TaRuCoGa in P-42m / PBEsol / density of states within about 0.4 eV of the Fermi energy: 0.520 states/eV per atom / spin polarization near the Fermi level: 19.92 % / largest local spin magnetic moment μ<sub>spin</sub>: 0.913 μ_B / total energy with respect to the F-43m-ordered phase: -21.91 meV atom⁻¹
ordered Mo<sub>0.5</sub>W<sub>0.5</sub>Si<sub>2</sub> in P4/nmm, (001)-plane biaxial strain: +2%, cell clamped out of plane / r2SCAN / density of states within about 0.4 eV of the Fermi energy: 0.098 states/eV per atom / avg. in-plane stress (+ = tension): 10.01 GPa
Sr<sub>2</sub>LaMn<sub>2</sub>O<sub>7</sub> in I4mm, ISPIN = 1 / WC / density of states within about 0.4 eV of the Fermi energy: 0.820 states/eV per atom
HfScZn<sub>4</sub> in P6<sub>3</sub>mc / r2SCAN / density of states within about 0.4 eV of the Fermi energy: 0.806 states/eV per atom / G<sub>H</sub>: 67.22 GPa / modulus of elasticity (Hill average): 166.6 GPa / elastic stiffness coefficient c<sub>11</sub>: 195.7 GPa / elastic stiffness coefficient c<sub>12</sub>: 68.68 GPa / elastic stiffness coefficient c<sub>13</sub>: 56.63 GPa